Calculated properties

tetragonal Nb₄Ir (space group I4/m, no. 87)
functional: HSE06 hybrid DFT
elastic stiffness coefficient c33: 332.8 GPa
elastic stiffness coefficient c44: 64.84 GPa
ν (Hill average): 0.339
longitudinal sound speed in the polycrystalline material: 5.473 km s⁻¹
transverse elastic wave velocity in the polycrystal: 2.704 km s⁻¹
Debye temperature from elastic constants: 352.0 K

tetragonal Ca₂OPo (space group P4/nmm, no. 129)
functional: HSE06 hybrid DFT
elastic stiffness coefficient c33: 87.41 GPa
elastic stiffness coefficient c44: 18.35 GPa
ν (Hill average): 0.299

tetragonal ZrTiNi₂Ge₄ (space group P4mm, no. 99)
functional: HISS
elastic stiffness coefficient c33: 210.7 GPa
elastic stiffness coefficient c44: 92.90 GPa
ν (Hill average): 0.262
longitudinal sound speed in the polycrystalline material: 5.680 km s⁻¹
transverse elastic wave velocity in the polycrystal: 3.225 km s⁻¹
Debye temperature from elastic constants: 432.5 K

hexagonal CuCNTe (space group P6₃mc, no. 186)
functional: PBEsol+D3
elastic stiffness coefficient c33: 157.1 GPa
elastic stiffness coefficient c44: 5.41 GPa
ν (Hill average): 0.390
longitudinal sound speed in the polycrystalline material: 3.928 km s⁻¹
transverse elastic wave velocity in the polycrystal: 1.669 km s⁻¹
Debye temperature from elastic constants: 197.8 K

In2AlP2As (space group P-3m1)
functional: HSE06 hybrid DFT
elastic stiffness coefficient c33: 128.4 GPa
elastic stiffness coefficient c44: 27.05 GPa
ν (Hill average): 0.401
longitudinal sound speed in the polycrystalline material: 4.521 km s⁻¹
transverse elastic wave velocity in the polycrystal: 1.840 km s⁻¹
Debye temperature from elastic constants: 229.5 K

rhombohedral Sn₃S₂SeTe₃ (space group R3, no. 146)
functional: rev-vdW-DF2
remark: doubtful: it relaxed to a cell whose proportions differ from the given one's by over 8%
elastic stiffness coefficient c33: 29.98 GPa
elastic stiffness coefficient c44: 5.87 GPa
ν (Hill average): 0.375

HfNb3Ti2N6 (space group P3m1)
functional: GGA-PBEsol
elastic stiffness coefficient c33: 627.2 GPa
elastic stiffness coefficient c44: 126.9 GPa
ν (Hill average): 0.268
longitudinal sound speed in the polycrystalline material: 7.909 km s⁻¹
transverse elastic wave velocity in the polycrystal: 4.451 km s⁻¹
Debye temperature from elastic constants: 679.1 K

rhombohedral Ta₅W₂ (space group R3̄m, no. 166)
functional: GGA-PBEsol
elastic stiffness coefficient c33: 379.9 GPa
elastic stiffness coefficient c44: 77.47 GPa
ν (Hill average): 0.346
longitudinal sound speed in the polycrystalline material: 4.406 km s⁻¹
transverse elastic wave velocity in the polycrystal: 2.140 km s⁻¹
Debye temperature from elastic constants: 278.5 K

hexagonal Ti₂PdN (space group P6₃/mmc, no. 194)
functional: GGA-PBEsol
elastic stiffness coefficient c33: 380.1 GPa
elastic stiffness coefficient c44: 53.02 GPa
ν (Hill average): 0.338
longitudinal sound speed in the polycrystalline material: 6.479 km s⁻¹
transverse elastic wave velocity in the polycrystal: 3.209 km s⁻¹
Debye temperature from elastic constants: 463.4 K

2H-YCuO2 (space group P63/mmc)
functional: GGA-PBEsol
elastic stiffness coefficient c33: 287.1 GPa
elastic stiffness coefficient c44: 13.36 GPa
ν (Hill average): 0.374

Zr3TiBi2P2 (space group P3m1)
functional: GGA-PBEsol
elastic stiffness coefficient c33: 184.4 GPa
elastic stiffness coefficient c44: 106.9 GPa
ν (Hill average): 0.262
longitudinal sound speed in the polycrystalline material: 5.012 km s⁻¹
transverse elastic wave velocity in the polycrystal: 2.848 km s⁻¹
Debye temperature from elastic constants: 344.1 K

tetragonal CaHfTiPt₂ (space group I4̄m2, no. 119)
functional: GGA-PBEsol
elastic stiffness coefficient c33: 166.5 GPa
elastic stiffness coefficient c44: 34.45 GPa
unscreened plasma energy averaged over polarisation directions: 3.013 eV
unscreened plasma energy in the basal plane: 2.921 eV
Drude ħω_p (c-axis component): 3.187 eV
direction-averaged resistivity scaling figure of merit (ρ0λ): 21.13 10⁻¹⁶ Ω m²

tetragonal SrCaZn (space group P4/nmm, no. 129)
functional: GGA-PBEsol
elastic stiffness coefficient c33: 39.50 GPa
elastic stiffness coefficient c44: 9.36 GPa
ν (Hill average): 0.333
longitudinal sound speed in the polycrystalline material: 3.277 km s⁻¹
transverse elastic wave velocity in the polycrystal: 1.638 km s⁻¹
Debye temperature from elastic constants: 170.2 K

LiGeNO (space group R3m)
functional: GGA-PBEsol
elastic stiffness coefficient c33: 151.0 GPa
elastic stiffness coefficient c44: 34.72 GPa
ν (Hill average): 0.258
longitudinal sound speed in the polycrystalline material: 6.637 km s⁻¹
transverse elastic wave velocity in the polycrystal: 3.793 km s⁻¹
Debye temperature from elastic constants: 569.0 K

tetragonal Zr₂Si (space group I4/mcm, no. 140)
functional: r2SCAN meta-GGA
elastic stiffness coefficient c33: 253.8 GPa
elastic stiffness coefficient c44: 116.6 GPa
ν (Hill average): 0.205
longitudinal sound speed in the polycrystalline material: 6.587 km s⁻¹
transverse elastic wave velocity in the polycrystal: 4.011 km s⁻¹
Debye temperature from elastic constants: 491.0 K

rhombohedral Rb₂AuI (space group R3̄m, no. 166)
functional: GGA-PBEsol
elastic stiffness coefficient c33: 14.34 GPa
elastic stiffness coefficient c44: 8.96 GPa
ν (Hill average): 0.299
longitudinal sound speed in the polycrystalline material: 1.958 km s⁻¹
transverse elastic wave velocity in the polycrystal: 1.049 km s⁻¹
Debye temperature from elastic constants: 98.33 K